formula; case; theory; remark; result
amorphous multicomponent oxide with In, Ga and Zn cations in a mole ratio of 4:1:1; O atom (bonded to 2 In, 1 Ga and 1 Zn at 2.00 to 2.13 Å), quenched structure 4, no defects; DFT (r2SCAN); "such values missed their lab check; a learned potential made the glass"; "C_Q(¹⁷O) -1.75 MHz; asymmetry parameter of the nuclear quadrupole interaction 0.49"
low-density amorphous structure of InGaZnO4 at 4.75 grams per cubic centimetre; "O atom (bonded to 1 In and 2 Ga; 2.95 Å from the defect) at an O vacancy holding two H (charge 0; as two H on metals; the missing O was bonded to 1 In and 3 Zn; nearest metals Zn at 1.9 Å, In at 2.0 Å, Zn at 2.1 Å, Zn at 2.9 Å and Zn at 3.1 Å)"; DFT (r2SCAN); "such values missed their lab check; a learned potential made the glass"; "C_Q(¹⁷O) 6.16 MHz; asymmetry parameter of the nuclear quadrupole interaction 0.36"
amorphous multicomponent oxide with In, Ga and Zn cations in a mole ratio of 2:1:3; "O atom (bonded to 2 In and 1 Ga; 3.68 Å from the defect) at interstitial H (charge -1; as H on metal; nearest metals Zn at 1.6 Å, Zn at 1.9 Å, Zn at 2.8 Å, Zn at 3.0 Å and In at 3.1 Å)"; HSE06 on r2SCAN geometries; "such values missed their lab check; a learned potential made the glass; the structure isn't a minimum in HSE06; usually not the lowest form at this charge"; C_Q(¹⁷O) 4.80 MHz
amorphous In-Ga mixed oxide with a molar In-to-Ga ratio of 3:1; "O atom (neighbours In at 2.12 Å (which has 5 O), In at 2.13 Å (5 O), In at 2.21 Å (5 O), In at 2.44 Å (6 O); 1.59 Å from the defect) at an O vacancy (charge +2; the missing O was bonded to 3 In; nearest metals In at 2.3 Å, In at 2.4 Å, In at 2.5 Å, In at 2.8 Å and Ga at 3.7 Å)"; LAK on r2SCAN geometries; "such values missed their lab check; a learned potential made the glass"; "C_Q(¹⁷O) -2.58 MHz; asymmetry parameter of the nuclear quadrupole interaction 0.11"
amorphous multicomponent oxide with In, Ga and Zn cations in a mole ratio of 2:1:2; O atom (bonded to 3 In and 1 Zn at 2.03 to 2.27 Å), quenched structure 4, no defects; r2SCAN with semicore states; "such values missed their lab check; a learned potential made the glass"; C_Q(¹⁷O) -3.08 MHz
amorphous In-Ga-Zn oxide (In:Ga:Zn = 1:2:1); O atom (bonded to 1 In, 1 Ga and 2 Zn at 1.93 to 2.11 Å), defect-free, quenched sample 2; DFT (r2SCAN); "such values missed their lab check; a learned potential made the glass"; "C_Q(¹⁷O) -2.18 MHz; asymmetry parameter of the nuclear quadrupole interaction 0.38"
amorphous multicomponent oxide with In, Ga and Zn cations in a mole ratio of 2:2:1; "O atom (bonded to 2 In, 1 Ga and 1 Zn; 3.95 Å from the defect) at interstitial H (charge -1; as a hydroxyl; nearest metals In at 2.6 Å, In at 2.6 Å, In at 2.7 Å, Ga at 2.8 Å and In at 2.8 Å)"; DFT (r2SCAN); "such values missed their lab check; a learned potential made the glass; it may ionize in a larger cell; metals trap two of the electrons, and in HSE06 such forms are almost never as stable as charge +1"; "C_Q(¹⁷O) -1.52 MHz; asymmetry parameter of the nuclear quadrupole interaction 0.79"
amorphous In-Zn mixed oxide with a molar In-to-Zn ratio of 5:1; "O atom (bonded to 4 In; 3.04 Å from the defect) at an O vacancy (charge +2; the missing O was bonded to 4 In; nearest metals In at 2.1 Å, In at 2.2 Å, In at 2.4 Å, In at 2.8 Å and In at 3.6 Å)"; HSE06 on r2SCAN geometries; "such values missed their lab check; a learned potential made the glass"; C_Q(¹⁷O) -2.12 MHz
amorphous multicomponent oxide with In, Ga and Zn cations in a mole ratio of 3:1:1; "O atom (bonded to 2 In, 1 Ga and 1 Zn; 3.70 Å from the defect) at interstitial H (charge -1; as H on metal; nearest metals Zn at 1.7 Å, In at 1.9 Å, Zn at 2.3 Å, In at 2.7 Å and In at 3.3 Å)"; HSE06 on r2SCAN geometries; "such values missed their lab check; a learned potential made the glass; usually not the lowest form at this charge; includes a lasting rearrangement of the glass"; C_Q(¹⁷O) 2.70 MHz
non-crystalline Ga2O3; "O atom (bonded to 3 Ga; 2.61 Å from the defect) at an O vacancy holding one H (charge -1; as H on metal; the missing O was bonded to 3 Ga; nearest metals Ga at 1.1 Å, Ga at 1.6 Å, Ga at 2.5 Å, Ga at 3.1 Å and Ga at 3.4 Å)"; LAK on r2SCAN geometries; "such values missed their lab check; a learned potential made the glass; metals trap two of the electrons, and in HSE06 such forms are almost never as stable as charge +1"; C_Q(¹⁷O) 5.24 MHz
amorphous multicomponent oxide with In, Ga and Zn cations in a mole ratio of 5:1:3; O atom (bonded to 3 In and 1 Zn at 1.99 to 2.31 Å), quenched structure 2, no defects; HSE06 on r2SCAN geometries; "such values missed their lab check; a learned potential made the glass"; C_Q(¹⁷O) 1.98 MHz
amorphous In-Ga-Zn oxide (In:Ga:Zn = 2:1:1); "O atom (bonded to 3 In and 1 Ga; 3.38 Å from the defect) at an O vacancy holding two H (charge 0; as two H on metals; the missing O was bonded to 2 In and 2 Zn; nearest metals Zn at 2.0 Å, In at 2.1 Å, In at 2.2 Å, Zn at 2.5 Å and Zn at 3.4 Å)"; HSE06 on r2SCAN geometries; "such values missed their lab check; a learned potential made the glass"; C_Q(¹⁷O) -3.71 MHz
amorphous In-Ga mixed oxide with a molar In-to-Ga ratio of 1:1; "O atom (bonded to 3 In and 1 Ga; 3.80 Å from the defect) at interstitial H (charge +1; as a hydroxyl; nearest metals Ga at 2.4 Å, Ga at 2.5 Å, In at 2.5 Å, In at 2.6 Å and Ga at 3.1 Å)"; DFT (r2SCAN); "such values missed their lab check; a learned potential made the glass"; "C_Q(¹⁷O) -1.27 MHz; asymmetry parameter of the nuclear quadrupole interaction 0.75"
amorphous multicomponent oxide with In, Ga and Zn cations in a mole ratio of 1:1:4; "O atom (bonded to 4 Zn; 3.34 Å from the defect) at interstitial H (charge -1; as a hydroxyl; nearest metals Zn at 2.2 Å, Zn at 2.4 Å, Zn at 2.4 Å, Ga at 2.6 Å and In at 2.9 Å)"; LAK on r2SCAN geometries; "such values missed their lab check; a learned potential made the glass; it may ionize in a larger cell; metals trap two of the electrons, and in HSE06 such forms are almost never as stable as charge +1"; C_Q(¹⁷O) -1.13 MHz
amorphous multicomponent oxide with In, Ga and Zn cations in a mole ratio of 1:3:2; "O atom (bonded to 1 Ga and 2 Zn; 2.78 Å from the defect) at an O vacancy holding one H (charge +1; as H on metal; the missing O was bonded to 3 Ga; nearest metals Ga at 1.7 Å, Ga at 2.0 Å, Ga at 2.2 Å, Ga at 3.5 Å and Ga at 3.5 Å)"; HSE06 on r2SCAN geometries; "such values missed their lab check; a learned potential made the glass"; C_Q(¹⁷O) 6.01 MHz
amorphous Ga-Zn mixed oxide with a molar Ga-to-Zn ratio of 1:2; "O atom (bonded to 4 Zn; 3.93 Å from the defect) at an O vacancy holding two H (charge +2; as one H on metal and a hydroxyl; the missing O was bonded to 2 Ga and 1 Zn; nearest metals Ga at 1.8 Å, Ga at 1.9 Å, Zn at 2.3 Å, Zn at 2.7 Å and Zn at 3.6 Å)"; LAK on r2SCAN geometries; "such values missed their lab check; a learned potential made the glass"; C_Q(¹⁷O) -1.58 MHz
amorphous multicomponent oxide with In, Ga and Zn cations in a mole ratio of 1:1:2; "O atom (bonded to 1 In and 3 Zn; 3.96 Å from the defect) at interstitial H (charge -1; as a hydroxyl; nearest metals Ga at 2.5 Å, In at 2.7 Å, Ga at 2.8 Å, In at 3.0 Å and Zn at 3.1 Å)"; HSE06 on r2SCAN geometries; "such values missed their lab check; a learned potential made the glass; the structure isn't a minimum in HSE06; metals trap two of the electrons, and in HSE06 such forms are almost never as stable as charge +1; includes a lasting rearrangement of the glass"; C_Q(¹⁷O) 0.83 MHz
amorphous multicomponent oxide with In, Ga and Zn cations in a mole ratio of 5:1:6; "O atom (bonded to 3 In and 1 Zn; to 2 In and 1 Zn without the defect; 2.98 Å from the defect) at interstitial H (charge +1; as a hydroxyl; nearest metals Zn at 2.5 Å, In at 2.6 Å, In at 2.7 Å, In at 3.1 Å and Ga at 3.2 Å)"; LAK on r2SCAN geometries; "such values missed their lab check; a learned potential made the glass"; C_Q(¹⁷O) -1.89 MHz
amorphous In-Ga-Zn oxide (In:Ga:Zn = 4:2:3); "O atom (bonded to 1 In, 2 Ga and 1 Zn; 3.58 Å from the defect) at interstitial H (charge +1; as a hydroxyl; nearest metals Zn at 2.3 Å, Zn at 2.4 Å, Zn at 2.8 Å, In at 2.9 Å and Zn at 2.9 Å)"; DFT (r2SCAN); "such values missed their lab check; a learned potential made the glass; the sign means little, as η is near 1"; "C_Q(¹⁷O) -2.32 MHz; asymmetry parameter of the nuclear quadrupole interaction 0.94"
amorphous multicomponent oxide with In, Ga and Zn cations in a mole ratio of 3:1:2; "O atom (bonded to 2 In and 2 Zn; 3.61 Å from the defect) at an O vacancy (charge +2; the missing O was bonded to 2 In and 2 Zn; nearest metals Zn at 1.9 Å, In at 2.2 Å, In at 2.3 Å, Zn at 2.5 Å and In at 3.6 Å)"; DFT (r2SCAN); "such values missed their lab check; a learned potential made the glass"; "C_Q(¹⁷O) -2.92 MHz; asymmetry parameter of the nuclear quadrupole interaction 0.79"
amorphous Ga-Zn mixed oxide with a molar Ga-to-Zn ratio of 1:5; "O atom (of a hydroxyl; neighbours Ga at 1.91 Å (which has 4 O), Zn at 2.02 Å (4 O), Zn at 2.21 Å (4 O); H at 1.015 Å; 1.01 Å from the defect) at interstitial H (charge -1; as a hydroxyl; nearest metals Zn at 2.2 Å, Ga at 2.3 Å, Zn at 2.5 Å, Zn at 2.6 Å and Zn at 2.7 Å)"; HSE06 on r2SCAN geometries; "such values missed their lab check; a learned potential made the glass; metals trap two of the electrons, and in HSE06 such forms are almost never as stable as charge +1; includes a lasting rearrangement of the glass; the sign means little, as η is near 1"; "C_Q(¹⁷O) 4.73 MHz; asymmetry parameter of the nuclear quadrupole interaction 0.87"
amorphous In-Ga mixed oxide with a molar In-to-Ga ratio of 2:1; "O atom (bonded to 1 In and 2 Ga; 2.75 Å from the defect) at an O vacancy (charge +2; the missing O was bonded to 1 In and 2 Ga; nearest metals Ga at 2.3 Å, Ga at 2.4 Å, In at 2.4 Å, Ga at 3.1 Å and Ga at 3.1 Å)"; DFT (r2SCAN); "such values missed their lab check; a learned potential made the glass; the structure isn't a minimum in HSE06; includes a lasting rearrangement of the glass"; "C_Q(¹⁷O) 6.14 MHz; asymmetry parameter of the nuclear quadrupole interaction 0.56"
amorphous In-Zn oxide (In:Zn = 1:5); "O atom (neighbours Zn at 1.91 Å (which has 3 O), Zn at 2.01 Å (3 O), In at 2.18 Å (5 O), In at 2.26 Å (5 O); 2.08 Å from the defect) at an O vacancy holding one H (charge -1; as H on metal; the missing O was bonded to 1 In and 3 Zn; nearest metals Zn at 1.8 Å, Zn at 2.2 Å, In at 2.3 Å, Zn at 2.5 Å and Zn at 3.1 Å)"; HSE06 on r2SCAN geometries; "such values missed their lab check; a learned potential made the glass; it may ionize in a larger cell; metals trap two of the electrons, and in HSE06 such forms are almost never as stable as charge +1"; "C_Q(¹⁷O) 2.41 MHz; asymmetry parameter of the nuclear quadrupole interaction 0.37"
amorphous In-Zn mixed oxide with a molar In-to-Zn ratio of 1:3; "O atom (bonded to 1 In and 3 Zn; 3.01 Å from the defect) at an O vacancy (charge 0; the missing O was bonded to 1 In and 3 Zn; nearest metals Zn at 1.7 Å, In at 1.9 Å, Zn at 1.9 Å, Zn at 2.2 Å and Zn at 3.0 Å)"; HSE06 on r2SCAN geometries; "such values missed their lab check; a learned potential made the glass; it may ionize in a larger cell; the sign means little, as η is near 1"; C_Q(¹⁷O) -2.24 MHz
amorphous Ga-Zn mixed oxide with a molar Ga-to-Zn ratio of 1:1; "O atom (of a hydroxyl; neighbours Zn at 1.95 Å (which has 3 O), Zn at 1.98 Å (4 O), Zn at 2.26 Å (5 O); H at 0.975 Å; 0.98 Å from the defect) at an O vacancy holding two H (charge +2; as one H on metal and a hydroxyl; the missing O was bonded to 2 Ga and 1 Zn; nearest metals Ga at 1.7 Å, Ga at 2.1 Å, Zn at 2.2 Å, Zn at 3.3 Å and Zn at 3.5 Å)"; HSE06 on r2SCAN geometries; "such values missed their lab check; a learned potential made the glass"; "C_Q(¹⁷O) -5.98 MHz; asymmetry parameter of the nuclear quadrupole interaction 0.71"